Compound	Symmetry	Case	Functional	Remark	Result
AgC4N3	Ima2	-	r2SCAN+D3(BJ)	-	hole mass (harmonic mean over directions) 2.088 m_e
cadmium metastannate	No. 161	-	r²SCAN	-	hole mass (harmonic mean over directions) 2.173 m_e
CaOCl	No. 12	isolated sheet, 1 layer	rVV10	-	hole mass (harmonic mean over directions) 1.712 m_e
Ga4AlP5	R3m	-	r²SCAN	-	hole mass (harmonic mean over directions) 0.252 m_e
ordered GaSe0.75S0.25	No. 26	-	r2SCAN+D3(BJ)	-	hole mass (harmonic mean over directions) 0.366 m_e
kermesite (antimony oxysulfide)	-	isolated sheet, 1 layer	r²SCAN	-	hole mass (harmonic mean over directions) 2.308 m_e
ZnAs2F12	No. 2	-	LDA	doubtful	hole mass (harmonic mean over directions) 7.825 m_e
TiHf2N2O3	No. 38	-	r²SCAN	-	hole mass (harmonic mean over directions) 0.980 m_e
rhombohedral chromium trichloride	-	isolated sheet, 1 layer	rev-vdW-DF2	-	hole mass (harmonic mean over directions) 3.189 m_e; largest spin moment on one atom 2.843 μB
B5P2AsBiSb	P1	-	HLE16	-	hole mass (harmonic mean over directions) 0.345 m_e
manganese(II) fluorosulfate	No. 147	isolated sheet, 3 layers	HISS	-	hole mass (harmonic mean over directions) 3.067 m_e; largest spin moment on one atom 4.498 μB
Zn2MgCaSe4	No. 38	-	MGGAC	doubtful	hole mass (harmonic mean over directions) 1.791 m_e
Ga5As4Sb	I-4	-	r²SCAN	-	hole mass (harmonic mean over directions) 0.103 m_e
LuS2	No. 12	-	r2SCAN+D4	-	hole mass (harmonic mean over directions) 0.828 m_e
MnUBa2S5O	No. 107	-	GGA-PBEsol	doubtful: the gap is so narrow that the bands may be inverted	hole mass (harmonic mean over directions) 1.911 m_e
Pb2MgSSe2	No. 156	-	LDA	doubtful: the gap is so narrow that the bands may be inverted	hole mass (harmonic mean over directions) 0.203 m_e